First-principles data

Calculations on ordered Sc₀.₂₅Ga₀.₂₅Al₀.₅N (space group P-42m, No. 111) ((001) biaxial strain, ε = +1.2%) with MACE-MPA-0 (machine-learned potential) yield a strain energy E_s of 2.317 meV per atom and a ⟨σ_∥⟩ (tension positive) of 2.600 GPa.
With LDA, we obtain for boron nitride (space group P-6m2, No. 187) (-4.5% equibiaxial strain in (0001), other strain components zero) a strain energy E_s of 141.5 meV per atom and a ⟨σ_∥⟩ (tension positive) of -66.31 GPa.
With SevenNet-l3i5 (machine-learned potential), we obtain for 3C-SiC (space group F-43m) (+3% biaxial strain in the (110) plane, other dimensions held) a strain energy E_s of 27.95 meV per atom and a ⟨σ_∥⟩ (tension positive) of 13.60 GPa.
With PET-OMAD-S+D3(BJ) (machine-learned potential), we obtain for half-Heusler ScNiSb ((001) biaxial strain, ε = +1.5%) a strain energy E_s of 5.753 meV per atom and a ⟨σ_∥⟩ (tension positive) of 3.403 GPa.
Calculations on rocksalt niobium carbide (space group Fm-3m, No. 225) ((001) biaxial strain, ε = +1%) with MACE-MPA-0 (machine-learned potential) yield a strain energy E_s of 5.092 meV per atom and a ⟨σ_∥⟩ (tension positive) of 6.967 GPa.
With MACE-MPA-0 (machine-learned potential), we obtain for zincblende zinc selenide (ε = +2% along [111], all other strain components zero) a strain energy E_s of 3.102 meV per atom and a tension-positive uniaxial stress of 2.062 GPa.
Calculations on cesium auride (space group Pm-3m, No. 221) (ε = -3.6% along [001], all other strain components zero) with MACE-MPA-0 (machine-learned potential) yield a strain energy E_s of 3.414 meV per atom and a tension-positive uniaxial stress of -0.739 GPa.
Calculations on ordered Sc₀.₅In₀.₅N (space group R-3m, No. 166) ((10-10) biaxial strain, ε = -2.4%) with MACE-MPA-0 (machine-learned potential) yield a strain energy E_s of 15.10 meV per atom and a ⟨σ_∥⟩ (tension positive) of -8.785 GPa.
Calculations on hcp Li (space group P63/mmc) (-3% uniaxial strain along [0001]) with PBEsol (remark: doubtful: the k-mesh, or the interpolation on it, may be too coarse) yield a strain energy E_s of 2.048 meV per atom and a tension-positive uniaxial stress of -0.569 GPa.
Calculations on ordered Si₀.₅Sn₀.₅ (space group P6₃mc, No. 186) ((0001) biaxial strain, ε = +2.25%) with GFN1-xTB (tight binding) yield a strain energy E_s of 9.626 meV per atom and a ⟨σ_∥⟩ (tension positive) of 2.363 GPa.
With WC, we obtain for zinc-blende BP (space group F-43m) (+0.75% uniaxial strain along [111]) a strain energy E_s of 0.813 meV per atom and a tension-positive uniaxial stress of 2.934 GPa.
Calculations on TiMoN₂ (space group Imm2, No. 44) (-2.4% equibiaxial strain in (001), other strain components zero) with PBE yield a strain energy E_s of 32.17 meV per atom and a ⟨σ_∥⟩ (tension positive) of -22.62 GPa.
Calculations on cubic Laves phase ZrMo₂ ((001) biaxial strain, ε = -1.2%) with PET-OMat-S (machine-learned potential) yield a strain energy E_s of 3.613 meV per atom and a ⟨σ_∥⟩ (tension positive) of -2.662 GPa.
Calculations on sodium hexafluorophosphate (space group Fm-3m, No. 225) (+4.5% equibiaxial strain in (001), other strain components zero) with CHGNet 0.3.0 (machine-learned potential) yield a strain energy E_s of 8.896 meV per atom and a ⟨σ_∥⟩ (tension positive) of 1.851 GPa.
With PBE, we obtain for SnSi3 (space group P3m1) (+1% biaxial strain in the (0001) plane) a strain energy E_s of 2.270 meV per atom and a ⟨σ_∥⟩ (tension positive) of 1.523 GPa.
With r2SCAN, we obtain for boron subphosphide (space group R-3m, No. 166) ((0001) biaxial strain, ε = +1.2%) a strain energy E_s of 3.739 meV per atom and a ⟨σ_∥⟩ (tension positive) of 6.436 GPa.
With r2SCAN, we obtain for AlBNAs (space group R3m) (+1.6% biaxial strain in the (10-10) plane) a strain energy E_s of 7.273 meV per atom and a ⟨σ_∥⟩ (tension positive) of 5.824 GPa.
Calculations on sphalerite-type cadmium selenide ((001) biaxial strain, ε = +0.8%) with vdW-DF-cx yield a strain energy E_s of 0.407 meV per atom and a ⟨σ_∥⟩ (tension positive) of 0.290 GPa.
With PW91, we obtain for KYS₂ (space group R-3m, No. 166) ((0001) biaxial strain, ε = -1.5%) a strain energy E_s of 3.972 meV per atom and a ⟨σ_∥⟩ (tension positive) of -1.592 GPa.
Calculations on zincblende zinc sulfide (space group F-43m, No. 216) (+2% equibiaxial strain in (001), other strain components zero) with PBEsol yield a strain energy E_s of 6.176 meV per atom.
Calculations on CaMg₂Sb₂ (space group P-3m1, No. 164) ((0001) biaxial strain, ε = +1%) with PBEsol yield a strain energy E_s of 1.610 meV per atom and a ⟨σ_∥⟩ (tension positive) of 0.931 GPa.
With r2SCAN, we obtain for B2 MgAg ((110) biaxial strain, ε = +2.4%) (remark: doubtful) a strain energy E_s of 8.288 meV per atom.
Calculations on zincblende beryllium sulfide (under uniaxial strain of +1.5% in the [111] direction) with PET-OMAD-S (machine-learned potential) yield a strain energy E_s of 1.740 meV per atom and a tension-positive uniaxial stress of 2.663 GPa.
With Stillinger-Weber (force field), we obtain for zincblende cadmium telluride ((001) biaxial strain, ε = +3.6%) a strain energy E_s of 12.20 meV per atom and a ⟨σ_∥⟩ (tension positive) of 1.523 GPa.